First-principles data

[r²SCAN-L] MgTaRh2 (Fm-3m): formation energy per atom = -0.56 eV/atom
[HSE06+D3(BJ)] C18H12N2Se2 (C2) (remark: doubtful: it includes the strain energy of another functional's geometry): formation energy per atom = 0.10 eV/atom
[MACE-MPA-0 (machine-learned potential)] CuNpSbO (P4/nmm): formation energy per atom = -1.37 eV/atom
[r2SCAN] SnMn3 (Pm-3n) (remark: not the ground state): formation energy per atom = -0.01 eV/atom
[r2SCAN] Mn4CaBaP4 (Pm) (remark: doubtful): formation energy per atom = -0.74 eV/atom
[rev-vdW-DF2] NbSSe (P3m1): formation energy per atom = -1.04 eV/atom
[AM05] Ag3Ge (P63/mmc) (remark: doubtful: it includes the strain energy of another functional's geometry): formation energy per atom = 0.05 eV/atom
[r2SCAN] Mn3NbHf2 (R-3m): formation energy per atom = -0.10 eV/atom
[HSE06] Ni4Ru5Nb3 (Pmmm): formation energy per atom = -0.25 eV/atom
[RPA@r²SCAN] Mg4RhAu (Cmmm): formation energy per atom = -0.37 eV/atom
[MS1] Sn2NbS6 (R-3) (remark: doubtful: it includes the strain energy of another functional's geometry): formation energy per atom = -0.53 eV/atom
[r²SCAN+D3(BJ)] SnH3Br (Cmc21): formation energy per atom = -0.11 eV/atom
[MACE-MPA-0 (machine-learned potential)] La4RhAu2In (R-3m): formation energy per atom = -0.69 eV/atom
[BLYP] PdTa2Sb3 (P-4m2): formation energy per atom = 0.08 eV/atom
[MACE-MPA-0+D3(BJ) (machine-learned potential)] La3Y2AlO9 (P3m1): formation energy per atom = -3.40 eV/atom
[SevenNet-l3i5 (machine-learned potential)] ScGaO3 (C2/c): formation energy per atom = -2.70 eV/atom
[HSE06] Mn12La (I4/mmm) (remark: doubtful: it includes the strain energy of another functional's geometry): formation energy per atom = 0.46 eV/atom
[MACE-MPA-0 (machine-learned potential)] Rh2Rb3CsSb4 (Amm2): formation energy per atom = -0.34 eV/atom
[r2SCAN] Hg3CdSTe3 (Amm2): formation energy per atom = -0.28 eV/atom
[PET-OMat-S+D3(BJ) (machine-learned potential)] KSrHgSb (P-43m): formation energy per atom = -0.67 eV/atom
[MS-PBEl] Cr7Ge (Pm-3): formation energy per atom = 0.16 eV/atom
[PET-OMat-S (machine-learned potential)] PbCd2SSe2 (P3m1): formation energy per atom = -0.50 eV/atom
[PBEsol] ZnAu5Sr (I-4m2): formation energy per atom = -0.41 eV/atom
[r2SCAN] Bi2Mg4O (I4/mmm): formation energy per atom = -0.98 eV/atom
[r2SCAN] Au3VSSe3 (R3m): formation energy per atom = -0.29 eV/atom
[SG4] Mo2C (I4/mcm): formation energy per atom = 0.12 eV/atom; vs expt.: Mo2C (phase not stated): formation enthalpy = -11 kcal/mol, or -0.159 eV/atom (298 K, combustion calorimetry)
[r²SCAN+rVV10] FeCu7 (Fm-3m) (remark: not the ground state): formation energy per atom = 0.12 eV/atom
[SevenNet-0+D3(BJ) (machine-learned potential)] CHP5O3 (Cc) (remark: doubtful: it relaxed to a cell whose proportions differ from the given one's by over 8%): formation energy per atom = -0.65 eV/atom
[rev-vdW-DF2] Ti3S4Te2 (P3m1): formation energy per atom = -1.23 eV/atom
[r2SCAN] Hg3Mg4S6Se (R3m): formation energy per atom = -1.00 eV/atom
[r²SCAN+rVV10] Hg3MgS2Se2 (R-3m) (remark: doubtful: it includes the strain energy of another functional's geometry): formation energy per atom = -0.49 eV/atom
[PBEsol] RhCs3Cl6 (R-3): formation energy per atom = -1.53 eV/atom